Calculated properties

crystal; space group; system; functional; remark; result
polar orthorhombic (Pca21) ZrO2 with Ce on 6.25% of the cation sites; -; (001) film at +2% biaxial strain, one quasi-random Zr30Ce2O64 cell, uniform polarization reversal with oxygen crossing the cation planes, through Pbcm; r²SCAN+rVV10; -; "average volume per cation in the transition-state structure 34.11 Å^3; calculated bandgap (at the transition state) 2.03 eV"
SiO2 on Si(001); -; "added P atom (bonded to 4 Si at 2.33 to 2.36 Å; 3.7 Å into the Si from the interface) at P on Si's site with added H (charge +2; 2.7 Å into the Si from the interface) in a stack"; PBEsol ΔSCF on HSE06 geometries; "atoms' shifts narrowly missed their lab check; one small model of the interface"; P 2p3/2 peak position in binding energy (zero at the Si VBM, one-point experimental calibration) 130.64 eV
amorphous In-Ga oxide (In:Ga = 3:1); -; "In atom (bonded to 6 O; 3.40 Å from the defect) at an O vacancy holding one H (charge +1; as H on metal; the missing O was bonded to 4 In; nearest metals In at 2.0 Å, In at 2.2 Å, In at 2.4 Å, In at 2.6 Å and In at 3.3 Å)"; LAK on r²SCAN geometries; "such values missed their lab check, which had only other elements; a learned potential made the glass; the sign means little, as η is near 1"; quadrupole coupling constant C_Q of ¹¹⁵In -146 MHz
MoO2Br2/H2/NH3 thermal ALD of Mo2N on Mo/N-terminated β-Mo2N(001); -; doses: 10 Pa for 2 s then 100 Pa for 10 s then 100 Pa for 10 s, with 5 s purges; a mean-field microkinetic model on r²SCAN+rVV10//rev-vdW-DF2 (worse than guessing on published processes); "this model missed its lab check; the model lacks some of a nitride's states, so a lack of growth may be false; saturation is unsure, as dense layers rebuild the surface; no growth of Mo2N; that may be false, as this functional puts deposition too far uphill"; "net growth per cycle (GPC) of Mo at 100 °C 0.00 atoms/nm²; net growth per cycle (GPC) of N at 100 °C 0.00 atoms/nm²; net growth per cycle (GPC) of Mo at 200 °C 0.00 atoms/nm²; net growth per cycle (GPC) of N at 200 °C 0.00 atoms/nm²; net growth per cycle (GPC) of Mo at 300 °C 0.00 atoms/nm²; net growth per cycle (GPC) of N at 300 °C 0.00 atoms/nm²"
clean Ag(111); -; ordered monolayer of the phosphonic acid C6H7O3P (R-PO(OH)2 → RPO3* + H2, R = phenyl), 4.63 molecules/nm², 2 per cell; BEEF-vdW on rev-vdW-DF2 geometries; "this kind of calculation missed its lab check; such changes were mostly too negative"; Φ_coated − Φ_uncoated 0.51 eV
GaAlAs2 (space group P-4m2) with 12.5% of the Al atoms replaced by Zn (1.4×10²¹ cm⁻³); -; ordered alloy supercell, periodic charge-neutral doping, pristine r2SCAN lattice constants, SOC not included; r2SCAN meta-GGA; not checked against measurements; "EF depth below EV (undoped host in the RBA, same hole density p) 0.287 eV; D(EF) for rigid bands of the pure host at matched hole density 7.6e+21 per eV per cm³"
surface step SiH4* + Cl* → SiH3* + HCl* on the Si/Ti-terminated (131) surface of C54 TiSi2, indexed with a < b < c; -; -; harmonic transition-state theory on r²SCAN+rVV10//rev-vdW-DF2; "the same calculation in rev-vdW-DF2 missed its lab check on barriers; the path's real top is probably higher; probably too high; only an estimate, as no saddle converged; a reactant or product has no intact minimum"; "log₁₀(k1/s⁻¹), forward step, per site with θ = 1 for each adsorbed reactant, T = 200 °C -6.1; log₁₀(k1/s⁻¹), forward step, per site with θ = 1 for each adsorbed reactant, T = 300 °C -2.5; log₁₀(k1/s⁻¹), forward step, per site with θ = 1 for each adsorbed reactant, T = 400 °C 0.1"
amorphous In-Zn oxide (In:Zn = 5:1); -; "O atom (neighbours Zn at 1.92 Å (which has 4 O), In at 2.04 Å (4 O), In at 2.04 Å (5 O); 2.53 Å from the defect) at interstitial H (charge -1; as H on metal; nearest metals In at 1.9 Å, In at 2.0 Å, In at 2.9 Å, Zn at 3.1 Å and Zn at 3.4 Å)"; HSE06 on r²SCAN geometries; "such values missed their lab check; a learned potential made the glass; usually not the lowest form at this charge"; "¹⁷O QCC (C_Q) 5.13 MHz; electric field gradient asymmetry parameter 0.33"
beta-Ga2O3; C2/m; Li on Ga's site next to Zr on Ga's site, charge 0, spin 1/2, on the Ga site with 4 O at a mean 1.84 Å and the Ga site with 6 O at a mean 2.00 Å, about C1 symmetry, nucleus: Ga with 4 O at 1.83 to 1.86 Å, 3.29 Å from the atom with the most spin; PBEsol on HSE06 geometries; the isotropic part lacks core polarization; "A_iso(⁶⁹Ga) -23.6 MHz; axial hyperfine coupling constant b of ⁶⁹Ga (with A∥ = a + 2b) 0.72 MHz"
gaseous CoCp(C4H6); -; name: (butadiene)(cyclopentadienyl)cobalt; ωB97X-D3(BJ); -; zero-point energy EZP 4.764 eV
polar Pca2₁ phase of HfO2 with 3.12 cat.% Al and 3.12 cat.% P; -; no applied stress, one SQS realization with cell contents Hf30AlPO64; r2SCAN meta-GGA; "not checked against measurements; a more distorted form of the stress-free polar phase is lower"; "Hill-averaged bulk modulus 187 GPa; VRH shear modulus 96 GPa"
As2Se3; C2/m; gold in an interstitial position (Au_i); r²SCAN+rVV10 with HSE06 band edges; "a lower state may be missing; spin-orbit coupling matters here, and is left out; less sure for a partly filled d or f shell; this method missed its lab check"; "ε(+/−) − Ev 0.61 eV; Ec − ε(+/−) 0.45 eV"